Simulation summary

[r2SCAN] a-InGaZnO4 (cooling rate 3 K/ps), O atom (neighbours Zn at 1.84 Å (which has 4 O), Zn at 1.91 Å (4 O), In at 2.03 Å (5 O); 2.3 Å from the defect) at an O vacancy holding one H (charge -1; as H on metal; the missing O was bonded to 2 In and 1 Zn; nearest metals In at 1.8 Å, In at 1.8 Å, Zn at 2.0 Å, Ga at 3.0 Å and Ga at 3.4 Å) (remark: not checked against measurements; a learned potential made the glass; metals trap two of the electrons, and in HSE06 such forms are almost never as stable as charge +1; without the cell's charged background, about 0.2 eV higher per unit of positive charge; with the core hole its sign may differ): initial-state O 1s core-level binding energy shift relative to the O average in the defect-free film = -0.89 eV, initial-state chemical shift of the O 1s XPS binding energy from the same atom's defect-free value = -0.59 eV